Simulation summary

| formula | symmetry | system | method | remark | ²⁹Si a_iso [MHz] | ²⁹Si anisotropic hyperfine parameter b (with A∥ = a + 2b) [MHz] |
|---|---|---|---|---|---|---|
| 4H-SiC | - | Be-F pair (Be(Si)–F(C)), 4H polytype, charge 0, spin 1/2, on the hexagonal site of Si and the quasi-cubic site of C, about C1 symmetry, nucleus: Si with 4 C at 1.84 to 1.91 Å, 3.12 Å from the atom with the most spin | DD-PBE0 on HSE06 geometries | this charge is never the stable one; the isotropic part lacks core polarization | -76.3 | -1.30 |
| diamond cubic Si | Fd-3m | Ga on Si's site next to interstitial Cr, charge 0, spin 5/2, about C3v symmetry, nucleus: Si with 4 Si at 2.35 to 2.42 Å and 1 Cr at 2.76 Å, 2.76 Å from the atom with the most spin, mean of 3 alike | PBEsol on HSE06 geometries | the isotropic part lacks core polarization | 2.17 | -1.52 |
| β-Si₃N₄ | - | Hg replacing Si, charge -1, spin 1/2, about Cs symmetry, nucleus: Si with 4 N at 1.66 to 1.75 Å, 4.17 Å from the atom with the most spin, mean of 2 alike | PBEsol on HSE06 geometries | the isotropic part lacks core polarization | 1.86 | -0.71 |
| Si₂N₂O | #36 | Co replacing Si, charge 0, spin 5/2, about C1 symmetry, nucleus: Si with 1 O at 1.62 Å and 3 N at 1.71 to 1.73 Å, 2.98 Å from the atom with the most spin | r2SCAN on HSE06 geometries | the isotropic part lacks core polarization | -1.66 | -0.67 |